First-principles data

Crystal  Symmetry  System  Method  Remark  me* [m_e]
S₇O₆F₃₀  R3̄  -  r²SCAN+rVV10  -  2.28
yttrium tin telluride Y₂SnTe₄  Cm  external pressure of 1 GPa  r2SCAN  -  0.37
OF₂  Pnma  external pressure of 2 GPa  rev-vdW-DF2  -  1.89
C₆H₂₀Cl₂N₂O₁₀  C2/c  -  rVV10  -  1.17
K2SrTa2O7  I4/mmm  -3% uniaxial strain along [110]  HSE06  -  0.44
baddeleyite-type HfO₂  -  +3% [010]/[001] shear strain  r2SCAN  -  1.39
zinc mercury sulfide ZnHgS₂  P3m1  external pressure of 2 GPa  LDA  -  0.06
iron niobium sulfide FeNb₂S₆  Cm  +1.6% strain along [010], no Poisson relaxation  vdW-DF-C09  -  0.52
C₆Cl₄S₄  P2₁/c  ε_[001] = +2.4%, uniaxial  HSE06+D3(BJ)  -  1.26
scandium mercury antimonide Sc₂Hg₃Sb₄  P4̄3m  -  revTPSS  -  0.40
barium tantalum niobium oxide Ba₂TaNbO₇  Amm2  keeping the Sr₂TaNbO₇ lattice  r2SCAN  -  0.92
In3GaSe4  P3m1  -  LDA  doubtful: the gap is so narrow that the bands may be inverted  0.06